[r²SCAN] amorphous InGaZnO4 of low density (5.53 g/cm³), In atom (bonded to 5 O; 3.72 Å from the defect) at interstitial H (charge -1; as H on metal; nearest metals In at 1.9 Å, In at 2.0 Å, In at 3.6 Å, In at 3.7 Å and In at 3.7 Å) (remark: not checked against measurements; a learned potential made the glass; usually not the lowest form at this charge; without the cell's charged background, about 0.2 eV higher per unit of positive charge; with the core hole its sign may differ): initial-state chemical shift of the In 1s binding energy from its mean in the defect-free film = 0.19 eV, change in the atom's initial-state In 1s binding energy on introducing the defect = -0.20 eV